Simulation summary

Al0.875Ga0.125N/AlN on Al0.8125Ga0.1875N(10−10) / HSE06 + spin-orbit coupling / conduction band offset of the second layer with respect to the first layer: 0.223 eV / calculated energy gap of the first layer: 5.249 eV / calculated energy gap of the second layer: 5.583 eV
In0.25Al0.6875Ga0.0625As/GaAs on GaAs(001) / HSE06 + spin-orbit coupling / conduction band offset of the second layer with respect to the first layer: -0.199 eV / valence band offset of the first layer with respect to the second layer: -0.289 eV / calculated energy gap of the first layer: 1.792 eV / calculated energy gap of the second layer: 1.304 eV
HgCdTe (Hg fraction 0.625)/magnesium telluride (substrate: CdTe(110)) / HSE06 + spin-orbit coupling / conduction band offset of the second layer with respect to the first layer: 1.710 eV / valence band offset of the first layer with respect to the second layer: 0.971 eV / calculated energy gap of the first layer: 0.210 eV / calculated energy gap of the second layer: 2.891 eV
β-(Al0.125Ga0.875)2O3/β-Al0.5In0.25Ga1.25O3 (substrate: β-Al0.5In0.25Ga1.25O3(010)) / a dielectric-dependent hybrid + spin-orbit coupling / conduction band offset of the second layer with respect to the first layer: 0.009 eV / calculated energy gap of the first layer: 5.190 eV / calculated energy gap of the second layer: 5.135 eV
AlAsP (P fraction 0.125)/InGaP (In fraction 0.6875) (substrate: AlAs0.875P0.125(001)) / HSE06 + spin-orbit coupling / conduction band offset of the second layer with respect to the first layer: -0.109 eV / valence band offset of the first layer with respect to the second layer: -0.207 eV / calculated energy gap of the first layer: 1.990 eV / calculated energy gap of the second layer: 1.675 eV
β-Al0.5In0.25Ga1.25O3/β-Al0.75In0.5Ga0.75O3 (substrate: β-Al0.75In0.5Ga0.75O3(−201)) / a dielectric-dependent hybrid + spin-orbit coupling / conduction band offset of the second layer with respect to the first layer: 0.026 eV / calculated energy gap of the first layer: 5.001 eV / calculated energy gap of the second layer: 4.957 eV
Zn0.3125Cd0.6875S0.375Se0.625/Hg0.375Cd0.625S on InP(001) / HSE06 + spin-orbit coupling / conduction band offset of the second layer with respect to the first layer: -0.549 eV / valence band offset of the first layer with respect to the second layer: 0.131 eV / calculated energy gap of the first layer: 1.787 eV / calculated energy gap of the second layer: 1.370 eV
zinc telluride/HgMgSe (Hg fraction 0.25) (substrate: ZnTe(001)) / HSE06 + spin-orbit coupling / conduction band offset of the second layer with respect to the first layer: -0.993 eV / valence band offset of the first layer with respect to the second layer: 1.116 eV / calculated energy gap of the first layer: 1.989 eV / calculated energy gap of the second layer: 2.112 eV